Relaxed structures from a DFT study of Al(CH3)2Cl adsorbed on Al-terminated RuAl(100) precovered with 2.5 (EtCp) per nm²

They can include metastable forms and reference structures, such as a clean host or a free molecule. Learned potentials proposed many of the starting structures, and made any amorphous part.

A slab (Al73C30ClH42Ru54), relaxed in rev-vdW-DF2 with the first 72 atoms held:
200
Lattice="12.6974 0 0 0 12.6974 0 0 0 30" pbc="T T F"
Al 0 0 6
Al 4.233 0 6
Al 8.465 0 6
Al 2.116 2.116 6
Al 6.349 2.116 6
Al 10.581 2.116 6
Al 0 4.233 6
Al 4.233 4.233 6
Al 8.465 4.233 6
Al 2.116 6.349 6
Al 6.349 6.349 6
Al 10.581 6.349 6
Al 0 8.465 6
Al 4.233 8.465 6
Al 8.465 8.465 6
Al 2.116 10.581 6
Al 6.349 10.581 6
Al 10.581 10.581 6
Ru 2.116 0 7.496
Ru 6.349 0 7.496
Ru 10.581 0 7.496
Ru 0 2.116 7.496
Ru 4.233 2.116 7.496
Ru 8.465 2.116 7.496
Ru 2.116 4.233 7.496
Ru 6.349 4.233 7.496
Ru 10.581 4.233 7.496
Ru 0 6.349 7.496
Ru 4.233 6.349 7.496
Ru 8.465 6.349 7.496
Ru 2.116 8.465 7.496
Ru 6.349 8.465 7.496
Ru 10.581 8.465 7.496
Ru 0 10.581 7.496
Ru 4.233 10.581 7.496
Ru 8.465 10.581 7.496
Al 0 0 8.993
Al 4.233 0 8.993
Al 8.465 0 8.993
Al 2.116 2.116 8.993
Al 6.349 2.116 8.993
Al 10.581 2.116 8.993
Al 0 4.233 8.993
Al 4.233 4.233 8.993
Al 8.465 4.233 8.993
Al 2.116 6.349 8.993
Al 6.349 6.349 8.993
Al 10.581 6.349 8.993
Al 0 8.465 8.993
Al 4.233 8.465 8.993
Al 8.465 8.465 8.993
Al 2.116 10.581 8.993
Al 6.349 10.581 8.993
Al 10.581 10.581 8.993
Ru 2.116 0 10.489
Ru 6.349 0 10.489
Ru 10.581 0 10.489
Ru 0 2.116 10.489
Ru 4.233 2.116 10.489
Ru 8.465 2.116 10.489
Ru 2.116 4.233 10.489
Ru 6.349 4.233 10.489
Ru 10.581 4.233 10.489
Ru 0 6.349 10.489
Ru 4.233 6.349 10.489
Ru 8.465 6.349 10.489
Ru 2.116 8.465 10.489
Ru 6.349 8.465 10.489
Ru 10.581 8.465 10.489
Ru 0 10.581 10.489
Ru 4.233 10.581 10.489
Ru 8.465 10.581 10.489
Al 12.691 0.013 11.945
Al 6.351 6.329 11.947
Al 4.215 8.469 11.949
Al 4.27 0.008 11.992
Al 2.127 2.133 11.964
Al 6.353 2.101 12.013
Al 10.583 2.111 11.952
Al 0.015 4.219 11.966
Al 4.228 4.224 11.985
Al 8.445 4.221 11.962
Al 2.118 6.352 11.963
Al 10.582 6.363 11.96
Al 8.486 8.471 11.954
Al 12.691 8.454 11.959
Al 2.134 10.574 11.957
Al 6.338 10.629 11.997
Al 10.569 10.57 11.955
Al 8.438 12.693 12.001
Ru 6.361 8.447 13.423
Ru 2.087 0.005 13.456
Ru 4.268 2.147 13.543
Ru 8.458 2.087 13.53
Ru 2.094 4.236 13.53
Ru 10.607 4.249 13.455
Ru 4.244 6.328 13.509
Ru 12.686 6.336 13.507
Ru 8.469 6.365 13.496
Ru 2.117 8.483 13.532
Ru 0.016 10.592 13.455
Ru 8.459 10.574 13.511
Ru 10.614 12.694 13.506
Ru 0.008 2.096 13.559
Ru 6.324 4.283 13.569
Ru 10.556 8.434 13.563
Ru 4.214 10.583 13.552
Ru 6.368 -0.001 14.008
Al 10.574 2.143 14.738
Al 8.516 4.243 14.717
Al 4.262 8.44 14.734
Al 12.689 8.494 14.742
Al 10.615 10.563 14.739
Al 4.083 0.02 14.776
Al 2.138 2.123 14.776
Al 2.12 6.35 14.758
Al 6.354 6.416 14.848
Al 6.394 2.303 14.947
Al 12.657 4.214 14.904
Al 10.57 6.303 14.896
Al 8.418 8.471 14.886
Al 6.342 10.403 14.86
Al 2.058 10.611 14.897
Al 0.018 12.639 14.897
Al 8.643 12.639 14.914
Al 4.146 4.256 15.004
Al 6.362 0.306 16.575
H 6.812 3.389 16.805
C 4.021 4.27 17.112
C 11.977 5.716 17.145
H 0.046 6.484 17.069
C 7.959 8.523 17.108
C 1.671 11.214 17.095
C 0.63 12.232 17.101
H 0.848 0.602 17.192
H 10.087 1.724 17.164
C 6.719 2.349 17.169
C 12.211 4.317 17.189
H 5.11 4.38 17.224
C 10.584 5.939 17.246
H 8.152 6.289 17.183
C 7.521 7.168 17.208
H 2.73 11.452 17.207
H 0.492 3.861 17.35
H 3.537 8.37 17.323
H 8.968 8.87 17.334
C 6.789 9.339 17.327
Cl 8.527 12.333 17.312
C 6.127 7.155 17.378
C 10.958 3.68 17.488
C 9.97 4.658 17.501
H 3.381 6.409 17.534
H 10.136 6.904 17.471
C 5.676 8.508 17.498
H 10.837 8.834 17.499
H 6.829 10.405 17.539
H 3.855 2.049 17.552
H 7.707 2.127 17.601
H 5.53 6.274 17.593
C 1.069 10.019 17.569
C 12.142 11.608 17.574
H 11.773 1.728 17.702
C 3.467 3.053 17.71
C 3.224 5.347 17.707
H 1.575 9.065 17.716
H 4.142 9.982 17.668
H 11.185 12.107 17.722
C 10.805 2.235 17.841
H 8.922 4.489 17.759
C 12.402 10.244 17.83
C 4.298 8.923 17.909
H 5.979 2.404 17.978
H 4.194 0.037 18.07
C 5.265 12.488 18.16
C 11.445 9.211 18.343
H 5.328 11.433 18.451
C 2.435 3.371 18.57
C 2.29 4.809 18.56
H 12.022 8.339 18.696
H 5.648 0.38 19.012
H 1.542 5.365 19.128
H 9.888 10.536 19.122
H 1.889 1.386 19.151
C 10.316 2.022 19.281
H 0.585 2.57 19.319
C 1.672 2.425 19.449
H 9.319 2.463 19.427
C 4.042 8.686 19.406
H 10.255 0.951 19.524
C 10.526 9.707 19.462
H 4.147 7.622 19.661
H 3.03 9.014 19.689
H 9.865 8.902 19.814
H 11.002 2.504 19.994
H 4.767 9.254 20.008
H 11.119 10.066 20.316
C 2.013 2.611 20.935
H 3.083 2.428 21.112
H 1.79 3.636 21.266
H 1.435 1.916 21.562

A slab (Al73C30ClH42Ru54), relaxed in rev-vdW-DF2 with the first 72 atoms held:
200
Lattice="12.6974 0 0 0 12.6974 0 0 0 30" pbc="T T F"
Al 0 0 6
Al 4.233 0 6
Al 8.465 0 6
Al 2.116 2.116 6
Al 6.349 2.116 6
Al 10.581 2.116 6
Al 0 4.233 6
Al 4.233 4.233 6
Al 8.465 4.233 6
Al 2.116 6.349 6
Al 6.349 6.349 6
Al 10.581 6.349 6
Al 0 8.465 6
Al 4.233 8.465 6
Al 8.465 8.465 6
Al 2.116 10.581 6
Al 6.349 10.581 6
Al 10.581 10.581 6
Ru 2.116 0 7.496
Ru 6.349 0 7.496
Ru 10.581 0 7.496
Ru 0 2.116 7.496
Ru 4.233 2.116 7.496
Ru 8.465 2.116 7.496
Ru 2.116 4.233 7.496
Ru 6.349 4.233 7.496
Ru 10.581 4.233 7.496
Ru 0 6.349 7.496
Ru 4.233 6.349 7.496
Ru 8.465 6.349 7.496
Ru 2.116 8.465 7.496
Ru 6.349 8.465 7.496
Ru 10.581 8.465 7.496
Ru 0 10.581 7.496
Ru 4.233 10.581 7.496
Ru 8.465 10.581 7.496
Al 0 0 8.993
Al 4.233 0 8.993
Al 8.465 0 8.993
Al 2.116 2.116 8.993
Al 6.349 2.116 8.993
Al 10.581 2.116 8.993
Al 0 4.233 8.993
Al 4.233 4.233 8.993
Al 8.465 4.233 8.993
Al 2.116 6.349 8.993
Al 6.349 6.349 8.993
Al 10.581 6.349 8.993
Al 0 8.465 8.993
Al 4.233 8.465 8.993
Al 8.465 8.465 8.993
Al 2.116 10.581 8.993
Al 6.349 10.581 8.993
Al 10.581 10.581 8.993
Ru 2.116 0 10.489
Ru 6.349 0 10.489
Ru 10.581 0 10.489
Ru 0 2.116 10.489
Ru 4.233 2.116 10.489
Ru 8.465 2.116 10.489
Ru 2.116 4.233 10.489
Ru 6.349 4.233 10.489
Ru 10.581 4.233 10.489
Ru 0 6.349 10.489
Ru 4.233 6.349 10.489
Ru 8.465 6.349 10.489
Ru 2.116 8.465 10.489
Ru 6.349 8.465 10.489
Ru 10.581 8.465 10.489
Ru 0 10.581 10.489
Ru 4.233 10.581 10.489
Ru 8.465 10.581 10.489
Al 12.692 0.015 11.946
Al 10.582 2.111 11.948
Al 6.354 6.335 11.947
Al 4.264 0.005 11.997
Al 2.129 2.122 11.964
Al 6.35 2.101 12.01
Al 0.012 4.221 11.958
Al 4.228 4.222 11.983
Al 8.443 4.224 11.961
Al 2.121 6.353 11.96
Al 10.58 6.361 11.96
Al 4.218 8.472 11.952
Al 8.485 8.473 11.956
Al 12.69 8.459 11.954
Al 2.139 10.575 11.961
Al 6.337 10.629 12.002
Al 10.574 10.566 11.958
Al 8.432 12.691 11.997
Ru 6.365 8.452 13.432
Ru 0.006 2.105 13.544
Ru 4.263 2.14 13.546
Ru 8.459 2.087 13.519
Ru 2.097 4.235 13.525
Ru 10.598 4.245 13.453
Ru 4.25 6.329 13.507
Ru 12.687 6.333 13.494
Ru 8.471 6.367 13.499
Ru 2.114 8.482 13.537
Ru 0.023 10.598 13.459
Ru 8.469 10.577 13.514
Ru 2.079 12.691 13.482
Ru 10.601 12.695 13.494
Ru 6.324 4.286 13.563
Ru 10.556 8.429 13.563
Ru 4.212 10.584 13.567
Ru 6.371 12.693 13.991
Al 10.574 2.151 14.74
Al 8.506 4.242 14.719
Al 2.126 6.345 14.749
Al 4.26 8.438 14.733
Al 12.682 8.476 14.719
Al 4.09 0.014 14.786
Al 2.13 2.129 14.769
Al 10.634 10.56 14.752
Al 6.391 2.297 14.92
Al 12.655 4.221 14.869
Al 10.571 6.283 14.918
Al 6.359 6.422 14.852
Al 8.432 8.476 14.886
Al 6.351 10.408 14.868
Al 2.048 10.591 14.924
Al 8.642 12.641 14.917
Al 12.676 12.668 14.878
Al 4.153 4.253 14.995
Al 6.358 0.32 16.566
H 6.564 3.383 16.838
H 0.271 6.074 16.948
H 1.787 0.414 17.139
C 6.813 2.346 17.12
C 4.075 4.317 17.106
C 12.087 5.458 17.093
C 10.729 5.925 17.147
H 8.341 6.4 17.131
H 12.333 8.127 17.095
C 8.067 8.612 17.129
H 5.157 4.48 17.199
C 7.676 7.247 17.202
C 1.115 12.257 17.174
C 12.405 12.31 17.217
H 11.807 0.516 17.306
H 7.902 2.332 17.252
H 3.644 8.43 17.266
H 9.078 8.983 17.314
C 1.513 10.886 17.259
Cl 8.506 12.367 17.33
C 12.104 4.086 17.385
H 3.373 6.446 17.442
H 10.477 6.958 17.405
C 6.279 7.176 17.374
C 6.868 9.385 17.359
C 11.924 10.972 17.435
H 0.302 3.478 17.486
C 5.789 8.511 17.525
C 0.326 10.116 17.505
H 2.514 10.559 17.537
H 4.008 2.117 17.636
C 9.955 4.798 17.629
C 3.226 5.384 17.632
H 5.715 6.273 17.597
H 6.862 10.446 17.587
H 10.881 10.708 17.628
H 9.964 1.692 17.691
C 3.564 3.105 17.738
H 1.301 8.221 17.691
H 4.076 12.291 17.736
C 10.782 3.692 17.776
C 0.295 8.655 17.82
H 4.295 9.983 17.781
H 8.912 4.826 17.944
C 4.402 8.901 17.928
C 5.12 12.473 18.042
H 6.33 2.231 18.103
C 10.435 2.381 18.415
C 2.482 3.41 18.546
C 2.28 4.837 18.471
H 5.459 11.565 18.561
H 11.37 1.891 18.73
H 5.09 0.575 18.801
H 0.936 1.92 18.791
H 1.504 5.387 19.001
C 12.467 8.348 19.23
C 1.703 2.439 19.395
H 8.562 2.982 19.384
H 12.447 7.264 19.416
C 4.077 8.54 19.385
H 11.446 8.736 19.362
C 9.521 2.51 19.638
H 4.148 7.456 19.553
H 3.058 8.863 19.649
H 2.385 1.64 19.731
H 0.409 8.825 19.987
H 9.302 1.518 20.061
H 4.784 9.039 20.065
H 0.253 3.809 20.284
H 10.002 3.123 20.415
C 1.014 3.079 20.601
H 0.509 2.316 21.211
H 1.738 3.605 21.241

A slab (Al73C30ClH42Ru54), relaxed in rev-vdW-DF2 with the first 72 atoms held:
200
Lattice="12.6974 0 0 0 12.6974 0 0 0 30" pbc="T T F"
Al 0 0 6
Al 4.233 0 6
Al 8.465 0 6
Al 2.116 2.116 6
Al 6.349 2.116 6
Al 10.581 2.116 6
Al 0 4.233 6
Al 4.233 4.233 6
Al 8.465 4.233 6
Al 2.116 6.349 6
Al 6.349 6.349 6
Al 10.581 6.349 6
Al 0 8.465 6
Al 4.233 8.465 6
Al 8.465 8.465 6
Al 2.116 10.581 6
Al 6.349 10.581 6
Al 10.581 10.581 6
Ru 2.116 0 7.496
Ru 6.349 0 7.496
Ru 10.581 0 7.496
Ru 0 2.116 7.496
Ru 4.233 2.116 7.496
Ru 8.465 2.116 7.496
Ru 2.116 4.233 7.496
Ru 6.349 4.233 7.496
Ru 10.581 4.233 7.496
Ru 0 6.349 7.496
Ru 4.233 6.349 7.496
Ru 8.465 6.349 7.496
Ru 2.116 8.465 7.496
Ru 6.349 8.465 7.496
Ru 10.581 8.465 7.496
Ru 0 10.581 7.496
Ru 4.233 10.581 7.496
Ru 8.465 10.581 7.496
Al 0 0 8.993
Al 4.233 0 8.993
Al 8.465 0 8.993
Al 2.116 2.116 8.993
Al 6.349 2.116 8.993
Al 10.581 2.116 8.993
Al 0 4.233 8.993
Al 4.233 4.233 8.993
Al 8.465 4.233 8.993
Al 2.116 6.349 8.993
Al 6.349 6.349 8.993
Al 10.581 6.349 8.993
Al 0 8.465 8.993
Al 4.233 8.465 8.993
Al 8.465 8.465 8.993
Al 2.116 10.581 8.993
Al 6.349 10.581 8.993
Al 10.581 10.581 8.993
Ru 2.116 0 10.489
Ru 6.349 0 10.489
Ru 10.581 0 10.489
Ru 0 2.116 10.489
Ru 4.233 2.116 10.489
Ru 8.465 2.116 10.489
Ru 2.116 4.233 10.489
Ru 6.349 4.233 10.489
Ru 10.581 4.233 10.489
Ru 0 6.349 10.489
Ru 4.233 6.349 10.489
Ru 8.465 6.349 10.489
Ru 2.116 8.465 10.489
Ru 6.349 8.465 10.489
Ru 10.581 8.465 10.489
Ru 0 10.581 10.489
Ru 4.233 10.581 10.489
Ru 8.465 10.581 10.489
Al 0.008 0.005 11.977
Al 4.221 0.01 11.963
Al 2.11 2.096 11.982
Al 6.336 2.128 11.959
Al 10.591 2.118 11.983
Al 4.265 4.221 11.976
Al 8.473 4.244 11.982
Al 12.682 4.219 11.968
Al 10.565 6.324 11.965
Al 2.124 6.374 11.962
Al 6.35 6.353 11.977
Al 0.02 8.468 11.963
Al 4.23 8.451 11.972
Al 8.437 8.461 11.969
Al 2.113 10.588 11.968
Al 6.363 10.572 11.965
Al 10.575 10.61 11.981
Al 8.477 12.684 11.956
Ru 2.125 4.241 13.399
Ru 10.577 8.459 13.394
Ru 8.483 2.121 13.479
Ru 12.685 2.142 13.536
Ru 6.347 4.234 13.545
Ru 10.618 4.257 13.55
Ru 4.207 6.325 13.543
Ru 12.687 6.342 13.461
Ru 2.083 8.438 13.549
Ru 6.362 8.484 13.547
Ru 0.002 10.558 13.505
Ru 4.24 10.595 13.472
Ru 6.332 12.69 13.473
Ru 2.148 0.038 13.564
Ru 4.211 2.095 13.558
Ru 8.49 6.344 13.557
Ru 8.461 10.568 13.559
Ru 10.588 12.686 13.554
Al 8.445 0.015 14.737
Al 6.362 2.099 14.743
Al 0.017 -0.001 14.762
Al 6.347 6.358 14.766
Al 4.216 8.488 14.758
Al 2.134 10.575 14.765
Al 10.559 2.136 14.912
Al 4.184 4.201 14.913
Al 8.496 4.189 14.859
Al 2.062 6.299 14.934
Al 8.519 8.465 14.88
Al 10.615 10.502 14.946
Al 6.303 10.609 14.891
Al 2.082 2.208 14.989
Al 0.059 4.264 14.977
Al 10.621 6.413 14.961
Al 12.644 8.428 14.969
Al 4.26 12.646 14.951
C 0.968 4.291 16.838
C 11.735 8.404 16.818
C 2.013 3.126 16.866
C 10.764 7.192 16.93
C 10.813 9.655 16.865
C 1.817 5.571 16.956
H 10.087 12.236 17.038
C 3.328 3.802 17.128
C 5.803 11.243 17.134
H 1.898 0.14 17.244
C 9.39 3.739 17.196
H 9.787 4.752 17.174
H 8.068 6.115 17.247
H 4.241 7.017 17.23
C 9.486 9.138 17.238
H 6.856 11.517 17.232
C 4.704 12.207 17.168
C 10.216 2.553 17.261
C 3.157 5.174 17.318
C 9.454 7.76 17.317
H 4.853 0.568 17.412
H 11.296 2.589 17.432
C 8.063 3.366 17.415
H 4.209 3.275 17.51
H 7.204 4.03 17.5
H 1.38 6.437 17.473
H 8.639 9.77 17.529
C 5.262 9.982 17.468
H 11.189 10.45 17.524
C 9.379 1.466 17.62
H 1.782 2.371 17.637
H 11.128 6.381 17.583
H 5.83 9.055 17.558
C 3.534 11.487 17.575
H 7.149 1.317 17.684
C 8.041 1.953 17.701
H 0.254 4.215 17.68
H 12.454 8.415 17.659
C 3.871 10.123 17.678
H 5.196 5.628 17.795
C 4.201 6.104 17.856
C 8.295 6.988 17.884
H 7.391 7.623 17.864
H 3.178 9.325 17.949
C 9.84 0.087 17.968
H 1.454 11.32 18.048
C 2.233 12.101 17.998
H 11.953 0.496 18.345
H 9.016 12.232 18.445
C 11.077 0.089 18.876
H 11.328 11.768 19.206
H 3.115 0.904 19.328
C 3.916 6.501 19.313
C 8.549 6.523 19.325
C 2.364 0.101 19.363
H 9.448 5.895 19.393
H 2.939 6.999 19.404
H 1.404 0.544 19.669
H 7.7 5.93 19.697
H 4.688 7.193 19.681
H 10.909 0.708 19.77
Cl 5.77 3.153 19.843
H 6.684 12.37 19.78
Al 7.687 2.08 19.989
H 9.868 3.491 20.018
H 3.914 5.614 19.962
H 8.69 7.388 19.989
H 2.675 12.082 20.137
C 7.34 0.204 20.489
H 8.255 12.302 20.623
C 9.174 3.096 20.777
H 8.814 3.954 21.367
H 6.816 0.2 21.46
H 9.763 2.457 21.456

A slab (Al73C30ClH42Ru54), relaxed in rev-vdW-DF2 with the first 72 atoms held:
200
Lattice="12.6974 0 0 0 12.6974 0 0 0 30" pbc="T T F"
Al 0 0 6
Al 4.232 0 6
Al 8.465 0 6
Al 2.116 2.116 6
Al 6.349 2.116 6
Al 10.581 2.116 6
Al 0 4.232 6
Al 4.232 4.232 6
Al 8.465 4.232 6
Al 2.116 6.349 6
Al 6.349 6.349 6
Al 10.581 6.349 6
Al 0 8.465 6
Al 4.232 8.465 6
Al 8.465 8.465 6
Al 2.116 10.581 6
Al 6.349 10.581 6
Al 10.581 10.581 6
Ru 2.116 0 7.496
Ru 6.349 0 7.496
Ru 10.581 0 7.496
Ru 0 2.116 7.496
Ru 4.232 2.116 7.496
Ru 8.465 2.116 7.496
Ru 2.116 4.232 7.496
Ru 6.349 4.232 7.496
Ru 10.581 4.232 7.496
Ru 0 6.349 7.496
Ru 4.232 6.349 7.496
Ru 8.465 6.349 7.496
Ru 2.116 8.465 7.496
Ru 6.349 8.465 7.496
Ru 10.581 8.465 7.496
Ru 0 10.581 7.496
Ru 4.232 10.581 7.496
Ru 8.465 10.581 7.496
Al 0 0 8.993
Al 4.232 0 8.993
Al 8.465 0 8.993
Al 2.116 2.116 8.993
Al 6.349 2.116 8.993
Al 10.581 2.116 8.993
Al 0 4.232 8.993
Al 4.232 4.232 8.993
Al 8.465 4.232 8.993
Al 2.116 6.349 8.993
Al 6.349 6.349 8.993
Al 10.581 6.349 8.993
Al 0 8.465 8.993
Al 4.232 8.465 8.993
Al 8.465 8.465 8.993
Al 2.116 10.581 8.993
Al 6.349 10.581 8.993
Al 10.581 10.581 8.993
Ru 2.116 0 10.489
Ru 6.349 0 10.489
Ru 10.581 0 10.489
Ru 0 2.116 10.489
Ru 4.232 2.116 10.489
Ru 8.465 2.116 10.489
Ru 2.116 4.232 10.489
Ru 6.349 4.232 10.489
Ru 10.581 4.232 10.489
Ru 0 6.349 10.489
Ru 4.232 6.349 10.489
Ru 8.465 6.349 10.489
Ru 2.116 8.465 10.489
Ru 6.349 8.465 10.489
Ru 10.581 8.465 10.489
Ru 0 10.581 10.489
Ru 4.232 10.581 10.489
Ru 8.465 10.581 10.489
Al 4.225 0.003 11.961
Al 2.132 2.124 11.972
Al 6.335 2.123 11.966
Al 10.572 2.111 11.963
Al 0.004 4.247 11.962
Al 4.23 4.221 11.964
Al 8.465 4.232 11.96
Al 2.102 6.342 11.974
Al 10.595 6.342 11.962
Al 6.353 6.352 11.963
Al 0.01 8.461 11.963
Al 4.247 8.47 11.968
Al 8.447 8.472 11.972
Al 2.115 10.581 11.96
Al 6.351 10.567 11.962
Al 10.579 10.597 11.961
Al 8.481 12.693 11.972
Al 12.683 12.691 11.964
Ru 2.108 0.022 13.518
Ru 6.363 0.01 13.469
Ru 0.013 2.115 13.464
Ru 8.457 2.098 13.523
Ru 2.116 4.234 13.537
Ru 6.341 4.203 13.538
Ru 10.591 4.259 13.533
Ru 4.217 6.36 13.48
Ru 8.473 6.369 13.516
Ru 2.125 8.446 13.521
Ru 10.568 8.464 13.46
Ru 4.24 10.55 13.536
Ru 8.466 10.584 13.53
Ru 12.686 10.608 13.535
Ru 4.204 2.125 13.582
Ru 0.025 6.334 13.579
Ru 6.374 8.474 13.586
Ru 10.556 12.681 13.583
Al 10.606 2.123 14.743
Al 8.467 4.237 14.738
Al 6.333 6.334 14.742
Al 12.672 8.472 14.741
Al 2.115 10.586 14.734
Al 4.251 12.682 14.739
Al 12.692 0.06 14.838
Al 0.012 4.182 14.814
Al 4.222 4.277 14.795
Al 10.588 6.409 14.831
Al 10.567 10.529 14.818
Al 6.361 10.629 14.79
Al 2.055 2.127 14.95
Al 6.337 2.06 14.857
Al 4.243 8.411 14.873
Al 8.525 8.477 14.94
Al 8.411 12.687 14.943
Al 2.163 6.339 14.952
C 8.924 8.388 17.145
C 8.03 0.14 17.181
C 1.649 2.013 17.163
H 10.195 3.413 17.23
H 6.867 6.053 17.199
C 2.502 6.511 17.178
H 2.495 8.761 17.227
C 0.851 0.815 17.31
C 7.402 1.434 17.286
H 7.926 2.389 17.268
H 9.314 6.172 17.318
C 9.713 7.186 17.306
C 3.065 7.834 17.262
H 0.396 9.748 17.284
H 3.652 12.328 17.253
H 1.244 12.496 17.332
H 2.711 2.042 17.432
C 0.751 3.109 17.445
H 1.458 6.31 17.435
H 7.86 8.423 17.401
C 9.826 9.481 17.431
H 9.083 12.678 17.435
C 6.027 1.248 17.492
C 3.59 5.605 17.487
C 4.445 7.722 17.479
H 9.529 10.524 17.548
C 6.986 11.874 17.45
C 12.226 1.19 17.578
H 5.294 2.04 17.649
H 1.056 4.15 17.564
H 3.491 4.527 17.637
C 4.769 6.329 17.639
C 11.035 7.554 17.584
H 5.134 8.554 17.638
H 7.137 10.799 17.569
C 5.767 12.538 17.607
H 11.394 0.504 17.74
C 12.158 2.618 17.67
C 11.111 8.982 17.674
H 4.472 10.837 17.705
H 11.862 6.864 17.757
C 4.436 11.917 17.925
C 10.949 3.429 18.046
H 6.088 4.689 18.005
C 6.125 5.792 17.989
H 11.247 4.488 18.14
C 12.317 9.784 18.076
H 12.028 10.847 18.148
H 9.911 1.93 19.256
C 10.277 2.965 19.343
C 6.651 6.319 19.329
H 6.699 7.418 19.336
H 0.588 8.28 19.337
C 0.237 9.321 19.401
C 3.984 12.141 19.374
H 7.668 5.945 19.529
H 2.991 11.698 19.545
H 3.926 0.515 19.614
H 9.418 3.612 19.582
H 1.103 9.946 19.67
H 7.24 0.185 19.995
H 5.991 6.001 20.148
H 4.695 11.676 20.074
H 10.98 3.005 20.188
H 12.199 9.381 20.216
Cl 5.02 3.083 20.524
C 7.366 0.515 21.038
H 8.404 0.316 21.344
Al 6.91 2.395 21.257
H 7.971 4.699 21.705
H 6.709 12.578 21.655
C 7.944 3.733 22.229
H 8.978 3.409 22.416
H 7.473 3.922 23.209
